Simulation summary

Q: What does r2SCAN give for CeRu5Al4 in C2/m?
A: The crystallographic density Dx is 8.63 g/cm³, the signed distance to the hull of all other phases (positive above) is 38 meV atom⁻¹, the cohesive energy is 5.60 eV atom⁻¹ and the density of states at the Fermi level is 0.46 per eV per atom.